{"formula": "K₄Ca(CN₂)₃", "sg": "Im3̄m", "xc": "an estimate of Eu²⁺'s light (r2SCAN+U ΔSCF and a learned potential's force constants, scaled to measurement)", "estimated E_em(Eu²⁺, 5d → 4f) [eV]": 2.63}
{"formula": "strontium bromide", "sg": "P4/n", "xc": "an estimate of Eu²⁺'s light (r2SCAN+U ΔSCF and a learned potential's force constants, scaled to measurement)", "estimated E_em(Eu²⁺, 5d → 4f) [eV]": 2.92}
{"formula": "rubidium tetrafluoroborate", "sg": "P4̄3m", "xc": "an estimate of Eu²⁺'s light (r2SCAN+U ΔSCF and a learned potential's force constants, scaled to measurement)", "estimated E_em(Eu²⁺, 5d → 4f) [eV]": 3.27}
{"formula": "Sr3PO4N", "sg": "C2/m", "xc": "an estimate of Eu²⁺'s light (r2SCAN+U ΔSCF and a learned potential's force constants, scaled to measurement)", "estimated E_em(Eu²⁺, 5d → 4f) [eV]": 2.02}
{"formula": "KCaP", "sg": "P4/nmm", "xc": "an estimate of Eu²⁺'s light (r2SCAN+U ΔSCF and a learned potential's force constants, scaled to measurement)", "estimated E_em(Eu²⁺, 5d → 4f) [eV]": 1.57}
{"formula": "barium bromide", "sg": "Pbca", "xc": "an estimate of Eu²⁺'s light (r2SCAN+U ΔSCF and a learned potential's force constants, scaled to measurement)", "estimated E_em(Eu²⁺, 5d → 4f) [eV]": 3.09}
{"formula": "strontium hydride iodide", "sg": "P4/nmm", "xc": "an estimate of Eu²⁺'s light (r2SCAN+U ΔSCF and a learned potential's force constants, scaled to measurement)", "estimated E_em(Eu²⁺, 5d → 4f) [eV]": 2.27}